First-principles data

* InAl$_{3}$PSb$_{3}$ (Pmm2): PBEsol enthalpy of formation -0.16 eV atom⁻¹
* Hf2VPt (Fm-3m): r2SCAN ρ$_{calc}$ 14.06 g/cm3, nearest-neighbor distance averaged over all atoms 2.849 Å, cell length a 6.580 Å, avg. NN distance at the V site (8 neighbors) 2.849 Å
* Pb$_{2}$Sn$_{3}$HgS$_{6}$ (Cm): HSE06 calculated E$_{g}$ (direct) 1.171 eV
* WCuNi$_{2}$ (I$\bar{4}$m2): PET-OMat-S (machine-learned potential) elastic constant C$_{44}$ 114.7 GPa, Poisson's ratio (Voigt–Reuss–Hill average) 0.364, polycrystalline longitudinal sound velocity 4.982 km/s, polycrystalline shear wave velocity 2.307 km/s, Debye temperature from elastic constants 335.9 K
* In$_{3}$GaSe$_{3}$S (Cm): r²SCAN+D3(BJ) cell length a 16.73 Å, lattice constant b 3.911 Å, c 6.788 Å, ρ$_{calc}$ 5.152 g/cm3, nearest-neighbor distance averaged over all atoms 2.528 Å, cell angle beta (conventional cell) 97.32 deg
* TiVRu$_{2}$ (P4/mmm): r²SCAN-L (remark: doubtful: it includes the strain energy of another functional's geometry) alloy formation enthalpy from the Pm$\bar{3}$m parent compounds VRu and TiRu 8.694 meV atom⁻¹
* TiAuZnAl (Pmmm): HSE06 (remark: without LO-TO splitting) highest phonon wavenumber at q = 0 (without LO–TO splitting) 334 cm^-1
* Li2Sn2BrCl5 (P1): HSE06 enthalpy of formation -1.36 eV atom⁻¹